Computed values

## Pd5Zn2Al (I4/mmm), (100) surface, 6.0 Å film
HSE06 hybrid DFT results
remark: doubtful: it includes the strain energy of another functional's geometry
surface energy γ: 1.4 J/m^2

## Sr3Ca3V4O14 (Cmmm)
HSE06 hybrid DFT results
theoretical electronic band gap: 0.0 eV

## CaPdBi, (100) slab, about 11 Å thick (on the ordered crystal's own axes), with In for the outermost Bi
DFT-LDA results
work function φ: 3.7 eV

## V2Mo7 (P-3m1), neutral vacant vanadium site, 36-atom cell, Mo-rich
r²SCAN+rVV10+SOC results
remark: doubtful: it includes the strain energy of another functional's geometry
formation enthalpy: 3.7 eV

## Tl2ZrBr6 (R-3), nanosheet, 2 layers
mTASK results
theoretical electronic band gap: 3.9 eV

## VCr4Al (F-43m), neutral vanadium on the chromium site, 24-atom cell, from the pure elements
r²SCAN+rVV10 results
formation enthalpy: -0.2 eV

## MgCd5Te6 (P-4m2), selenium replacing tellurium (site 1 of 3), 1 in 12
r2SCAN meta-GGA results
unit-cell parameter a: 4.607 Å
c-axis length: 19.47 Å
average distance from the dopant site to its 4 nearest neighbors: 2.690 Å
relative change in volume per atom: -1.616 %

## Ti3Cu (P4/mmm)
r²SCAN+rVV10 results
electronic DOS in a window of about ±0.4 eV centered on the Fermi energy: 0.952 states/eV per atom

## Ir5InAl4 (P4/mmm), (101) surface, 8.8 Å film
HSE06 hybrid DFT results
remark: doubtful
work function φ: 3.9 eV

## Cd3ZnSTe3 (R3m), neutral cadmium on the zinc site, 32-atom cell
HSE06 hybrid DFT results
theoretical widest band gap in the vicinity of the Fermi level: 1.147 eV
theoretical ε(lowest unoccupied) − ε(highest occupied): 1.147 eV

## K5AuCl4 (C2/m), Ba substituting for K (next to 6 Cl), 1 in 25
PBEsol+D3 results
remark: doubtful
total spin moment per cell: 0.000 Bohr magnetons
largest on-site spin moment: 0.000 Bohr magnetons

## Pd3Cu, (0001) slab, about 9 Å thick, with Mn for the outermost Cu
DFT (PBEsol) results
remark: doubtful
electronic DOS in a window of about ±0.2 eV centered on the Fermi energy: 1.048 states/eV per atom